ordered Cu$_{2}$Te$_{0.5}$Se$_{2.5}$ (I4/m, No. 87); r2SCAN meta-GGA; density 6.924 g/cm^3; nearest-neighbor distance averaged over all atoms 2.566 Å; lattice parameter a 8.292 Å; cell length c 5.418 Å; ⟨d⟩ from the Cu site to its 6 NNs 2.629 Å
WTa$_{2}$ (P$\bar{1}$, No. 2); PET-MAD-S 1.6 (machine-learned potential); cell volume per atom 17.2 Å³/atom
Ge$_{6}$Se$_{5}$Te (C2/m, No. 12); HSE06 hybrid DFT; theoretical bandgap energy 0.26 eV
Ti$_{4}$InN$_{2}$S (P$\bar{6}$m2, No. 187), -1.2% biaxial strain parallel to (11$\bar{2}$0); r2SCAN+SOC; density of states within about 0.2 eV of the Fermi energy 0.520 states/eV per atom
MnFe$_{3}$C$_{4}$ (Pmm2, No. 25); HSE06 hybrid DFT; theoretical bandgap energy 0.00 eV
ordered In$_{0.5}$Ga$_{0.5}$As (P3m1, No. 156), +2.4% biaxial strain parallel to (10$\bar{1}$0); PET-MAD-S 1.6 (machine-learned potential); cell volume per atom 26.5 Å³/atom
Y$_{6}$Sb$_{5}$S (C2/m, No. 12); DFT (PBEsol); cell volume per atom 27.1 Å³/atom
Al$_{3}$N$_{2}$P (Cmc2$_{1}$, No. 36), same cell size and shape as Ga$_{3}$N$_{2}$P; HSE06 hybrid DFT (remark: doubtful); conduction-band effective mass 0.39 m0